Calculated properties

formula & case & theory & remark & O K-edge absorption cross section at the 1st of 2 peaks [Mb] & absolute height of the 2nd of 2 peaks in the oxygen K-edge absorption spectrum [Mb] \\
\hline
amorphous In-Ga-Zn oxide (In:Ga:Zn = 2:1:2) & O atom (neighbours In at 2.11 Å (which has 5 O), In at 2.18 Å (6 O), In at 2.18 Å (6 O), In at 2.46 Å (6 O)), defect-free, quenched sample 2, 1 eV broadening, energy scale calibrated to ZnO's measured peak & r²SCAN with a full core hole & not checked against measurements; a learned potential made the glass & 1.27 & 0.81 \\